Relaxed structures from a DFT study of interstitial N at the Si core of the basal 90° Shockley partial in SiC (P63mc)

They can include metastable forms and reference structures, such as a clean host or a free molecule. Learned potentials proposed many of the starting structures, and made any amorphous part.

The defect in the dipole's cell (C448NSi448, charge -1), relaxed in r2SCAN:
897
Lattice="19.5527 -20.1928 -1.5565 17.7566 20.1928 1.5522 0 0 12.3107" pbc="T T T"
Si 8.974 -2.385 -0.185
C 8.889 -5.501 -0.063
C 17.581 -17.966 -0.001
Si 19.369 -17.343 0
C 19.454 -15.449 -0.005
Si 15.939 -14.794 -0.001
Si 21.241 -14.824 -0.008
C 15.971 -12.904 -0.005
C 21.283 -12.922 -0.012
Si 14.206 -12.272 -0.006
Si 19.511 -12.288 -0.01
Si 24.852 -12.31 -0.021
C 14.205 -10.399 -0.01
C 19.52 -10.397 -0.011
C 24.865 -10.4 -0.018
Si 12.429 -9.788 -0.013
Si 17.742 -9.766 -0.01
Si 23.085 -9.753 -0.015
Si 28.432 -9.761 -0.022
C 12.412 -7.913 -0.019
C 17.721 -7.874 -0.011
C 23.08 -7.842 -0.014
C 28.442 -7.833 -0.02
Si 8.883 -7.351 -0.035
Si 14.172 -7.281 -0.012
Si 19.491 -7.241 -0.012
Si 24.865 -7.191 -0.016
Si 30.236 -7.209 -0.021
C 14.13 -5.404 -0.009
C 19.437 -5.352 -0.011
C 24.842 -5.278 -0.015
C 30.265 -5.298 -0.024
Si 10.645 -4.886 -0.019
Si 5.408 -4.812 -0.02
Si 15.876 -4.747 -0.008
Si 21.204 -4.706 -0.015
Si 32.084 -4.696 -0.011
Si 26.634 -4.588 -0.001
C 10.652 -3.055 -0.009
C 5.489 -2.925 -0.017
C 15.774 -2.857 -0.001
C 21.084 -2.814 -0.016
C 32.173 -2.798 -0.006
C 26.597 -2.62 0.029
Si 13.99 -2.253 0.002
Si 3.788 -2.238 0.014
Si 19.268 -2.198 -0.008
Si 24.665 -2.108 -0.014
Si 30.384 -2.117 -0.014
C 13.784 -0.366 0.026
C 19.047 -0.314 0
C 36.006 -0.305 0.005
C 30.741 -0.24 0.037
C 4.053 -0.346 0.076
Si 5.931 0.243 0.125
Si 11.992 0.228 0.071
Si 27.374 0.61 0.487
Si 9.405 0.204 1.202
C 8.071 -3.026 1.363
Si 25.142 0.517 1.383
C 8.967 2.095 1.413
C 20.232 -17.98 1.542
C 22.119 -15.466 1.533
C 16.81 -15.431 1.536
Si 23.918 -14.851 1.523
Si 18.585 -14.808 1.533
C 13.327 -12.876 1.534
C 18.624 -12.912 1.53
C 23.953 -12.94 1.52
Si 16.857 -12.28 1.531
Si 22.178 -12.295 1.525
C 11.55 -10.403 1.528
C 16.86 -10.397 1.528
C 22.191 -10.395 1.525
C 27.54 -10.41 1.517
Si 9.773 -9.802 1.523
Si 15.085 -9.774 1.529
Si 20.409 -9.761 1.527
Si 25.761 -9.753 1.52
C 9.765 -7.938 1.511
C 15.063 -7.891 1.526
C 20.393 -7.862 1.527
C 25.764 -7.832 1.522
Si 11.53 -7.323 1.526
Si 16.825 -7.256 1.528
Si 22.171 -7.222 1.525
Si 27.549 -7.181 1.519
C 6.256 -5.454 1.516
C 11.509 -5.461 1.529
C 16.773 -5.371 1.53
C 22.124 -5.329 1.524
C 27.559 -5.259 1.522
Si 8.029 -4.875 1.458
Si 13.243 -4.786 1.529
Si 18.529 -4.725 1.529
Si 23.9 -4.668 1.52
Si 29.386 -4.65 1.525
C 2.888 -2.871 1.544
C 13.167 -2.895 1.54
C 18.412 -2.834 1.531
C 23.789 -2.775 1.515
C 29.463 -2.753 1.537
Si 6.371 -2.357 1.528
Si 11.396 -2.31 1.526
Si 16.612 -2.217 1.54
Si 21.949 -2.174 1.521
Si 33.124 -2.177 1.54
C 21.708 -0.292 1.517
C 33.391 -0.286 1.544
Si 19.905 0.326 1.532
Si 35.174 0.333 1.548
C 14.383 2.177 1.548
C 19.731 2.219 1.536
C 24.928 2.372 1.542
Si 5.18 2.796 1.547
Si 10.753 2.757 1.514
Si 16.157 2.82 1.543
Si 21.478 2.861 1.533
C 5.247 4.696 1.536
C 10.688 4.659 1.529
C 16.069 4.711 1.54
C 21.398 4.749 1.539
Si 7.055 5.307 1.508
Si 12.47 5.315 1.537
Si 17.841 5.353 1.539
Si 23.15 5.402 1.545
C 7.077 7.228 1.524
C 12.444 7.225 1.538
C 17.798 7.249 1.541
C 23.119 7.284 1.543
C 28.426 7.333 1.547
Si 10.654 7.853 1.535
Si 16.014 7.868 1.54
Si 21.342 7.886 1.541
Si 26.649 7.921 1.546
C 10.658 9.77 1.538
C 16.007 9.763 1.542
C 21.328 9.766 1.541
C 26.644 9.783 1.537
Si 14.229 10.401 1.541
Si 19.558 10.395 1.542
Si 24.867 10.386 1.539
C 14.251 12.307 1.544
C 19.571 12.287 1.544
C 24.865 12.254 1.535
Si 16.039 12.928 1.545
Si 21.346 12.899 1.542
C 16.095 14.822 1.55
C 21.388 14.781 1.544
Si 27.68 -2.054 1.585
C 11.155 -0.421 1.592
C 1.343 -0.317 1.559
C 16.39 -0.331 1.558
Si 3.149 0.302 1.573
Si 14.572 0.284 1.582
Si 29.986 0.393 1.602
C 3.351 2.194 1.556
C 30.094 2.296 1.582
Si 31.863 2.897 1.564
Si 26.655 3.029 1.617
C 31.924 4.784 1.556
C 26.659 4.877 1.581
Si 28.425 5.47 1.558
Si 17.89 15.449 1.551
C 18.004 17.345 1.56
Si 16.253 17.992 1.559
C 6.743 -0.522 1.761
C 28.233 -0.22 1.848
C 8.276 -0.526 2.473
Si 8.808 -2.356 2.906
Si 8.883 -7.338 3.046
C 8.878 -5.477 3.02
Si 10.618 -4.83 3.05
C 26.575 -2.691 3.036
Si 24.687 -2.111 3.03
C 24.414 -0.23 2.989
Si 22.569 0.357 3.038
Si 7.94 2.719 2.973
C 7.953 4.641 3.025
C 17.578 -17.964 3.081
Si 19.366 -17.341 3.08
C 19.453 -15.448 3.074
Si 15.952 -14.779 3.075
Si 21.24 -14.823 3.07
C 15.979 -12.894 3.072
C 21.282 -12.921 3.065
Si 14.21 -12.273 3.073
Si 19.51 -12.288 3.069
Si 24.854 -12.312 3.056
C 14.207 -10.4 3.069
C 19.52 -10.396 3.067
C 24.867 -10.401 3.059
Si 12.432 -9.791 3.066
Si 17.742 -9.766 3.068
Si 23.084 -9.756 3.063
Si 28.432 -9.759 3.057
C 12.418 -7.923 3.06
C 17.72 -7.874 3.067
C 23.077 -7.846 3.063
C 28.442 -7.83 3.061
Si 14.174 -7.282 3.064
Si 19.491 -7.24 3.066
Si 24.86 -7.197 3.06
Si 30.235 -7.204 3.069
C 14.133 -5.405 3.064
C 19.437 -5.352 3.067
C 24.835 -5.291 3.056
C 30.265 -5.289 3.077
Si 5.408 -4.817 3.066
Si 15.875 -4.746 3.069
Si 21.204 -4.704 3.063
Si 32.089 -4.697 3.074
Si 26.624 -4.615 3.05
C 5.494 -2.939 3.075
C 10.574 -2.935 3.056
C 15.77 -2.853 3.076
C 21.086 -2.813 3.062
C 32.189 -2.803 3.087
Si 3.783 -2.248 3.085
Si 13.981 -2.247 3.084
Si 19.271 -2.199 3.068
Si 30.419 -2.104 3.085
C 13.698 -0.366 3.139
C 3.969 -0.349 3.117
C 19.055 -0.315 3.068
C 36.014 -0.304 3.097
C 30.852 -0.243 3.092
Si 5.763 0.24 3.15
Si 0.507 0.32 3.106
Si 17.254 0.309 3.083
Si 32.586 0.361 3.093
C 6.066 2.131 3.07
C 11.662 2.12 3.085
C 17.074 2.203 3.079
C 22.358 2.246 3.074
C 32.721 2.258 3.096
Si 2.485 2.83 3.099
Si 13.455 2.781 3.088
Si 18.832 2.84 3.075
Si 24.078 2.919 3.093
Si 34.49 2.872 3.091
Si 29.285 3.011 3.111
C 13.377 4.68 3.078
C 18.743 4.729 3.077
C 24.032 4.8 3.092
C 29.303 4.864 3.092
Si 9.758 5.279 3.063
Si 15.159 5.333 3.08
Si 20.504 5.37 3.078
Si 31.072 5.442 3.092
Si 25.775 5.466 3.105
C 9.757 7.207 3.072
C 15.122 7.237 3.079
C 20.463 7.261 3.079
C 25.765 7.33 3.09
Si 7.977 7.863 3.066
Si 13.334 7.859 3.079
Si 18.684 7.876 3.079
Si 23.99 7.91 3.083
Si 29.311 7.926 3.086
C 13.332 9.765 3.08
C 18.672 9.764 3.08
C 23.981 9.777 3.078
Si 11.553 10.418 3.078
Si 16.899 10.397 3.081
Si 22.209 10.392 3.08
C 11.57 12.339 3.081
C 16.918 12.296 3.084
C 22.215 12.273 3.08
Si 13.367 12.948 3.083
Si 18.699 12.917 3.084
Si 23.989 12.87 3.074
C 13.415 14.846 3.087
C 18.753 14.807 3.088
Si 20.538 15.427 3.086
Si 15.223 15.464 3.09
C 15.335 17.361 3.097
Si 18.91 17.978 3.1
Si 11.822 0.22 3.187
C 27.537 2.399 3.151
Si 27.908 0.586 3.469
Si 8.338 0.214 4.295
C 8.057 -3.005 4.497
Si 29.983 0.552 4.537
C 8.795 2.081 4.503
C 20.225 -17.979 4.62
Si 22.032 -17.36 4.618
C 22.116 -15.465 4.608
C 16.804 -15.434 4.615
Si 23.916 -14.85 4.599
Si 18.581 -14.81 4.614
C 13.326 -12.882 4.612
C 18.622 -12.914 4.609
C 23.952 -12.94 4.596
Si 16.856 -12.281 4.612
Si 22.177 -12.296 4.603
C 11.55 -10.405 4.605
C 16.86 -10.397 4.609
C 22.19 -10.396 4.602
C 27.539 -10.412 4.593
Si 9.774 -9.804 4.599
Si 15.084 -9.774 4.608
Si 20.409 -9.761 4.605
Si 25.76 -9.754 4.598
C 9.766 -7.941 4.584
C 15.063 -7.89 4.605
C 20.393 -7.861 4.605
C 25.761 -7.833 4.599
Si 11.529 -7.32 4.59
Si 16.825 -7.255 4.606
Si 22.171 -7.222 4.603
Si 27.545 -7.178 4.6
C 6.256 -5.46 4.598
C 11.508 -5.456 4.582
C 16.773 -5.371 4.607
C 22.126 -5.327 4.601
C 27.537 -5.248 4.602
Si 8.02 -4.867 4.557
Si 13.249 -4.797 4.603
Si 18.529 -4.725 4.606
Si 23.906 -4.667 4.594
Si 29.34 -4.601 4.602
C 2.89 -2.865 4.626
C 13.182 -2.917 4.612
C 18.413 -2.834 4.607
C 23.811 -2.77 4.581
C 29.342 -2.628 4.605
Si 11.415 -2.363 4.626
Si 6.375 -2.298 4.611
Si 16.615 -2.217 4.613
Si 21.96 -2.168 4.597
Si 33.132 -2.175 4.621
Si 27.378 -2.063 4.626
C 16.407 -0.331 4.62
C 21.71 -0.289 4.578
C 33.382 -0.284 4.642
Si 14.598 0.286 4.638
Si 19.907 0.327 4.599
Si 35.166 0.336 4.639
Si 25.116 0.383 4.616
C 3.365 2.188 4.641
C 14.399 2.18 4.621
C 19.723 2.219 4.613
C 24.961 2.289 4.624
C 30.157 2.407 4.638
Si 10.684 2.684 4.598
Si 5.199 2.782 4.631
Si 16.166 2.823 4.618
Si 21.47 2.858 4.615
Si 31.901 2.942 4.635
C 10.655 4.618 4.609
C 5.254 4.686 4.617
C 16.073 4.713 4.617
C 21.394 4.748 4.616
C 31.946 4.816 4.629
C 26.657 4.862 4.639
Si 7.062 5.294 4.587
Si 12.453 5.295 4.614
Si 17.844 5.354 4.617
Si 23.141 5.415 4.62
Si 28.424 5.461 4.636
C 7.079 7.22 4.601
C 12.435 7.214 4.615
C 17.8 7.25 4.618
C 23.113 7.294 4.619
C 28.425 7.329 4.627
Si 10.652 7.854 4.612
Si 16.015 7.868 4.618
Si 21.339 7.889 4.619
Si 26.649 7.926 4.625
C 10.657 9.771 4.614
C 16.008 9.764 4.619
C 21.326 9.768 4.619
C 26.644 9.785 4.615
Si 14.23 10.402 4.619
Si 19.556 10.396 4.62
Si 24.867 10.389 4.616
C 14.252 12.308 4.621
C 19.57 12.287 4.623
C 24.866 12.26 4.612
Si 16.04 12.928 4.623
Si 21.345 12.899 4.621
C 16.097 14.822 4.628
C 21.387 14.78 4.623
Si 17.892 15.45 4.629
C 18.007 17.347 4.638
Si 16.256 17.993 4.64
C 6.592 -0.402 4.691
C 1.356 -0.317 4.657
C 26.878 -0.254 4.681
Si 3.176 0.298 4.676
Si 26.665 3.004 4.661
C 11.024 -0.534 4.836
C 9.482 -0.554 5.513
Si 8.974 -2.385 5.971
Si 21.238 -14.826 6.149
C 15.969 -12.907 6.149
C 21.281 -12.924 6.144
Si 19.509 -12.29 6.147
Si 24.852 -12.311 6.134
C 14.205 -10.401 6.147
C 19.52 -10.398 6.145
C 24.865 -10.401 6.137
Si 12.43 -9.788 6.144
Si 17.742 -9.767 6.147
Si 23.083 -9.757 6.141
Si 28.433 -9.763 6.132
C 12.412 -7.914 6.137
C 17.72 -7.874 6.145
C 23.075 -7.849 6.141
C 28.443 -7.838 6.134
Si 8.883 -7.351 6.121
Si 14.172 -7.281 6.144
Si 19.49 -7.241 6.144
Si 24.857 -7.2 6.139
Si 30.234 -7.207 6.131
C 8.889 -5.502 6.093
C 14.131 -5.404 6.146
C 19.436 -5.352 6.143
C 24.827 -5.295 6.139
C 30.261 -5.292 6.128
Si 10.645 -4.886 6.136
Si 5.408 -4.812 6.136
Si 15.876 -4.747 6.147
Si 21.203 -4.705 6.139
Si 32.08 -4.69 6.143
C 10.652 -3.055 6.146
C 5.489 -2.925 6.139
C 21.085 -2.812 6.135
C 32.165 -2.788 6.144
Si 19.27 -2.197 6.144
Si 30.377 -2.101 6.135
C 19.055 -0.313 6.146
C 24.254 -0.279 6.145
C 30.682 -0.215 6.127
Si 22.517 0.337 6.145
C 11.69 2.121 6.141
C 22.349 2.24 6.148
Si 7.952 2.723 6.091
Si 24.069 2.93 6.147
C 7.957 4.644 6.125
C 24.026 4.809 6.149
Si 9.759 5.282 6.143
C 9.758 7.208 6.149
Si 7.977 7.862 6.143
C 17.564 -17.968 6.162
Si 19.359 -17.345 6.16
C 19.449 -15.452 6.153
Si 15.933 -14.799 6.153
Si 14.205 -12.276 6.15
Si 26.616 -4.623 6.158
C 15.775 -2.857 6.153
C 26.556 -2.701 6.19
Si 13.991 -2.254 6.157
Si 3.789 -2.238 6.17
Si 24.633 -2.114 6.157
C 13.786 -0.366 6.181
C 4.054 -0.346 6.233
C 35.996 -0.303 6.182
Si 11.992 0.228 6.225
Si 0.489 0.322 6.186
Si 17.246 0.309 6.161
Si 32.498 0.368 6.153
C 6.097 2.14 6.187
C 17.07 2.203 6.159
C 32.703 2.256 6.173
C 27.524 2.404 6.186
Si 13.468 2.793 6.151
Si 18.83 2.838 6.156
Si 34.478 2.867 6.173
Si 29.271 2.969 6.175
C 13.383 4.687 6.153
C 18.742 4.728 6.156
C 29.299 4.841 6.173
Si 15.162 5.336 6.154
Si 20.504 5.369 6.157
Si 31.066 5.432 6.167
Si 25.776 5.463 6.169
C 15.124 7.238 6.156
C 20.463 7.261 6.158
C 25.766 7.328 6.163
Si 13.335 7.858 6.153
Si 18.685 7.876 6.158
Si 23.991 7.908 6.159
Si 29.311 7.924 6.165
C 13.334 9.763 6.155
C 18.672 9.764 6.159
C 23.981 9.776 6.155
Si 11.555 10.413 6.154
Si 16.899 10.397 6.159
Si 22.21 10.392 6.157
C 11.575 12.33 6.157
C 16.918 12.296 6.162
C 22.216 12.272 6.158
Si 13.369 12.947 6.161
Si 18.699 12.918 6.163
Si 23.99 12.867 6.153
C 13.419 14.845 6.167
C 18.753 14.809 6.167
Si 20.538 15.43 6.166
Si 15.225 15.464 6.168
C 15.339 17.361 6.177
Si 18.911 17.979 6.182
Si 5.931 0.243 6.282
Si 27.153 0.575 6.31
Si 9.406 0.204 7.358
C 8.071 -3.026 7.519
Si 8.029 -4.876 7.613
C 28.154 -0.254 7.623
Si 25.185 0.548 7.636
C 8.967 2.095 7.568
C 20.226 -17.982 7.698
Si 22.035 -17.364 7.698
C 22.116 -15.468 7.688
C 16.794 -15.44 7.693
Si 23.917 -14.852 7.678
Si 18.575 -14.813 7.69
C 13.324 -12.889 7.689
C 18.619 -12.916 7.686
C 23.952 -12.941 7.676
Si 16.852 -12.286 7.687
Si 22.176 -12.297 7.681
C 11.55 -10.408 7.684
C 16.859 -10.401 7.685
C 22.19 -10.398 7.68
C 27.54 -10.412 7.672
Si 9.773 -9.806 7.679
Si 15.084 -9.776 7.685
Si 20.407 -9.764 7.683
Si 25.759 -9.757 7.675
C 9.765 -7.94 7.667
C 15.063 -7.893 7.682
C 20.39 -7.865 7.683
C 25.761 -7.839 7.676
Si 11.53 -7.323 7.682
Si 16.825 -7.256 7.684
Si 22.166 -7.227 7.68
Si 27.549 -7.194 7.675
C 6.256 -5.455 7.672
C 11.509 -5.462 7.684
C 16.773 -5.371 7.685
C 22.115 -5.337 7.679
C 27.556 -5.285 7.674
Si 13.243 -4.786 7.684
Si 18.529 -4.725 7.684
Si 23.89 -4.681 7.677
Si 29.379 -4.661 7.68
C 2.887 -2.871 7.701
C 13.168 -2.895 7.696
C 18.414 -2.833 7.685
C 23.766 -2.797 7.675
C 29.445 -2.765 7.682
Si 6.372 -2.358 7.684
Si 11.397 -2.31 7.681
Si 16.614 -2.216 7.694
Si 21.942 -2.172 7.679
Si 33.1 -2.175 7.697
Si 27.641 -2.101 7.675
C 11.155 -0.421 7.747
C 1.343 -0.318 7.718
C 16.393 -0.331 7.711
C 21.678 -0.295 7.683
C 33.304 -0.28 7.716
Si 3.149 0.302 7.73
Si 14.574 0.284 7.736
Si 19.896 0.326 7.691
Si 35.129 0.335 7.715
Si 29.875 0.398 7.693
C 3.35 2.193 7.713
C 14.383 2.177 7.703
C 19.726 2.219 7.694
C 30.076 2.286 7.714
C 24.915 2.405 7.689
Si 5.179 2.796 7.703
Si 10.753 2.757 7.67
Si 16.158 2.819 7.698
Si 21.477 2.856 7.693
Si 31.843 2.889 7.71
Si 26.65 3.037 7.717
C 5.247 4.696 7.692
C 10.688 4.659 7.684
C 16.069 4.711 7.695
C 21.398 4.747 7.696
C 31.918 4.778 7.707
C 26.661 4.884 7.709
Si 7.055 5.307 7.663
Si 12.47 5.314 7.692
Si 17.841 5.352 7.695
Si 23.149 5.404 7.699
Si 28.429 5.46 7.71
C 7.077 7.228 7.679
C 12.444 7.224 7.693
C 17.799 7.249 7.696
C 23.118 7.286 7.698
C 28.429 7.327 7.704
Si 10.655 7.852 7.69
Si 16.014 7.868 7.696
Si 21.342 7.886 7.697
Si 26.651 7.918 7.703
C 10.658 9.768 7.692
C 16.007 9.763 7.697
C 21.328 9.766 7.696
C 26.645 9.781 7.694
Si 14.229 10.401 7.697
Si 19.558 10.395 7.698
Si 24.867 10.384 7.694
C 14.252 12.307 7.7
C 19.571 12.287 7.7
C 24.866 12.253 7.69
Si 16.039 12.929 7.702
Si 21.346 12.899 7.698
C 16.095 14.823 7.708
C 21.389 14.781 7.7
Si 17.889 15.45 7.708
C 18.002 17.347 7.718
Si 16.25 17.994 7.719
C 6.744 -0.522 7.916
C 8.277 -0.526 8.628
Si 27.16 0.592 8.927
Si 8.808 -2.357 9.062
Si 7.941 2.719 9.128
C 17.564 -17.968 9.233
Si 19.357 -17.344 9.233
C 19.447 -15.451 9.229
Si 15.933 -14.797 9.232
Si 21.237 -14.825 9.225
C 15.97 -12.907 9.228
C 21.28 -12.923 9.221
Si 14.205 -12.279 9.228
Si 19.508 -12.29 9.224
Si 24.854 -12.313 9.212
C 14.206 -10.405 9.224
C 19.519 -10.399 9.223
C 24.866 -10.403 9.215
Si 12.432 -9.793 9.221
Si 17.741 -9.768 9.223
Si 23.083 -9.758 9.218
Si 28.432 -9.762 9.214
C 12.419 -7.924 9.215
C 17.719 -7.876 9.223
C 23.074 -7.851 9.218
C 28.441 -7.836 9.218
Si 8.883 -7.339 9.201
Si 14.174 -7.283 9.219
Si 19.489 -7.242 9.222
Si 24.856 -7.204 9.216
Si 30.235 -7.212 9.221
C 8.878 -5.478 9.176
C 14.134 -5.405 9.219
C 19.435 -5.354 9.223
C 24.826 -5.303 9.213
C 30.263 -5.305 9.227
Si 5.408 -4.818 9.221
Si 10.618 -4.83 9.205
Si 15.876 -4.746 9.224
Si 21.202 -4.707 9.219
Si 32.078 -4.695 9.227
Si 26.615 -4.633 9.193
C 5.495 -2.94 9.23
C 10.575 -2.935 9.211
C 15.771 -2.853 9.231
C 21.08 -2.817 9.22
C 32.162 -2.793 9.239
C 26.558 -2.728 9.159
Si 3.784 -2.248 9.24
Si 13.982 -2.247 9.239
Si 19.268 -2.198 9.226
Si 24.652 -2.122 9.187
Si 30.37 -2.127 9.242
C 19.045 -0.315 9.228
C 24.313 -0.271 9.187
C 35.994 -0.304 9.247
Si 17.25 0.309 9.24
Si 22.535 0.335 9.215
C 6.067 2.13 9.225
C 11.663 2.119 9.241
C 17.072 2.203 9.235
C 22.357 2.238 9.233
C 27.52 2.397 9.249
Si 13.455 2.781 9.243
Si 18.83 2.84 9.232
Si 24.077 2.928 9.239
C 7.953 4.641 9.181
C 13.378 4.68 9.234
C 18.742 4.729 9.233
C 24.03 4.806 9.249
C 29.298 4.825 9.247
Si 9.759 5.278 9.219
Si 15.159 5.333 9.235
Si 20.505 5.37 9.234
Si 31.059 5.423 9.246
C 9.758 7.206 9.227
C 15.123 7.237 9.235
C 20.464 7.261 9.235
C 25.769 7.317 9.245
Si 7.977 7.862 9.221
Si 13.334 7.858 9.234
Si 18.685 7.876 9.235
Si 23.994 7.904 9.238
Si 29.311 7.919 9.242
C 13.332 9.764 9.235
C 18.672 9.764 9.236
C 23.983 9.772 9.234
Si 11.553 10.416 9.231
Si 16.899 10.398 9.237
Si 22.211 10.39 9.235
C 11.569 12.337 9.233
C 16.919 12.296 9.24
C 22.216 12.272 9.236
Si 18.699 12.917 9.24
Si 23.99 12.869 9.229
Si 13.365 12.95 9.237
C 18.753 14.808 9.244
C 13.41 14.851 9.241
Si 20.537 15.427 9.242
Si 15.217 15.468 9.245
C 3.972 -0.35 9.271
C 13.7 -0.366 9.294
C 30.617 -0.234 9.294
Si 5.764 0.24 9.305
Si 11.822 0.22 9.342
Si 0.497 0.319 9.259
Si 32.46 0.361 9.268
C 32.674 2.248 9.256
Si 29.259 2.949 9.256
Si 34.46 2.862 9.25
Si 25.783 5.447 9.255
C 15.319 17.368 9.253
Si 18.909 17.979 9.257
Si 8.339 0.214 10.45
C 27.036 -0.256 10.529
C 27.538 -10.413 10.75
C 9.766 -7.942 10.739
Si 11.529 -7.321 10.745
C 11.507 -5.456 10.737
Si 8.02 -4.867 10.712
C 8.057 -3.006 10.652
Si 27.42 -2.075 10.713
Si 25.167 0.405 10.717
C 8.795 2.081 10.659
Si 7.062 5.293 10.743
C 20.227 -17.98 10.77
Si 22.033 -17.36 10.771
C 22.117 -15.466 10.762
C 16.801 -15.437 10.771
Si 23.917 -14.85 10.753
Si 18.579 -14.812 10.768
C 13.324 -12.886 10.768
C 18.621 -12.915 10.764
C 23.952 -12.94 10.751
Si 16.853 -12.285 10.765
Si 22.177 -12.296 10.758
C 11.55 -10.407 10.76
C 16.859 -10.4 10.763
C 22.19 -10.396 10.759
Si 9.774 -9.806 10.753
Si 15.084 -9.774 10.761
Si 20.409 -9.762 10.76
Si 25.76 -9.754 10.754
C 15.062 -7.89 10.76
C 20.393 -7.862 10.76
C 25.761 -7.834 10.755
Si 16.825 -7.256 10.761
Si 22.171 -7.223 10.757
Si 27.543 -7.177 10.756
C 6.257 -5.461 10.753
C 16.772 -5.371 10.763
C 22.125 -5.33 10.758
C 27.536 -5.247 10.755
Si 13.249 -4.797 10.758
Si 18.528 -4.726 10.762
Si 23.906 -4.671 10.753
Si 29.347 -4.622 10.754
C 2.89 -2.865 10.78
C 13.182 -2.917 10.767
C 18.411 -2.834 10.765
C 23.808 -2.78 10.751
C 29.35 -2.685 10.754
Si 11.416 -2.363 10.781
Si 6.376 -2.299 10.766
Si 16.614 -2.217 10.77
Si 21.953 -2.171 10.753
Si 33.117 -2.178 10.774
C 6.593 -0.402 10.846
C 1.357 -0.318 10.804
C 16.404 -0.331 10.778
C 21.674 -0.295 10.751
C 33.341 -0.285 10.782
Si 3.177 0.297 10.828
Si 14.597 0.286 10.795
Si 19.89 0.325 10.764
Si 35.143 0.333 10.783
C 3.365 2.187 10.795
C 14.399 2.18 10.777
C 19.723 2.219 10.771
C 24.963 2.295 10.77
C 30.073 2.32 10.815
Si 10.684 2.684 10.753
Si 5.2 2.781 10.786
Si 16.165 2.823 10.774
Si 21.472 2.859 10.766
Si 31.844 2.901 10.799
Si 26.68 2.959 10.811
C 10.655 4.618 10.764
C 5.254 4.686 10.772
C 16.073 4.713 10.773
C 21.395 4.749 10.773
C 26.667 4.831 10.795
C 31.919 4.784 10.789
Si 12.453 5.294 10.769
Si 17.843 5.354 10.772
Si 23.144 5.413 10.777
Si 28.427 5.442 10.788
C 7.079 7.22 10.757
C 12.436 7.214 10.771
C 17.8 7.25 10.773
C 23.115 7.291 10.777
C 28.427 7.316 10.781
Si 10.652 7.853 10.767
Si 16.015 7.868 10.773
Si 21.341 7.888 10.775
Si 26.652 7.915 10.78
C 10.658 9.77 10.769
C 16.007 9.764 10.774
C 21.327 9.767 10.774
C 26.645 9.778 10.771
Si 14.23 10.403 10.773
Si 19.557 10.395 10.775
Si 24.869 10.385 10.771
C 14.251 12.309 10.775
C 19.571 12.286 10.778
C 24.867 12.257 10.767
Si 16.039 12.93 10.778
Si 21.346 12.898 10.776
C 16.094 14.825 10.782
C 21.388 14.779 10.778
Si 17.889 15.451 10.784
C 18 17.349 10.793
Si 16.247 17.993 10.793
Si 29.85 0.46 10.887
C 11.025 -0.534 10.991
N 28.226 -0.012 11.41
C 9.482 -0.554 11.669
C 24.293 -0.253 12.238
Si 7.952 2.723 12.246
Si 0.494 0.321 12.33
Si 17.241 0.309 12.322
Si 22.52 0.348 12.272
Si 32.528 0.359 12.332
C 6.098 2.14 12.341
C 11.689 2.121 12.297
C 17.069 2.203 12.316
C 22.358 2.245 12.301
C 32.695 2.25 12.331
Si 13.467 2.793 12.307
Si 18.83 2.838 12.311
Si 24.081 2.927 12.299
Si 34.474 2.865 12.327
C 7.957 4.644 12.28
C 13.382 4.687 12.309
C 18.742 4.728 12.312
C 24.033 4.802 12.31
C 29.295 4.835 12.338
Si 9.759 5.282 12.298
Si 15.162 5.337 12.31
Si 20.504 5.37 12.311
Si 25.786 5.444 12.328
Si 31.061 5.427 12.328
C 9.758 7.209 12.305
C 15.124 7.238 12.311
C 20.463 7.261 12.313
C 25.77 7.314 12.319
Si 7.977 7.862 12.299
Si 13.335 7.858 12.309
Si 18.684 7.876 12.313
Si 23.994 7.903 12.315
Si 29.31 7.921 12.317
C 13.334 9.762 12.31
C 18.672 9.764 12.314
C 23.984 9.772 12.311
Si 11.555 10.412 12.31
Si 16.898 10.398 12.314
Si 22.211 10.39 12.313
C 11.575 12.327 12.312
C 16.918 12.297 12.316
C 22.217 12.271 12.313
Si 13.367 12.947 12.315
Si 18.699 12.918 12.317
Si 23.991 12.866 12.308
C 13.416 14.846 12.319
C 18.753 14.809 12.321
Si 20.538 15.43 12.32
Si 15.221 15.465 12.323
C 15.329 17.363 12.33
Si 18.91 17.979 12.335
C 27.498 2.425 12.415
Si 29.255 2.968 12.363
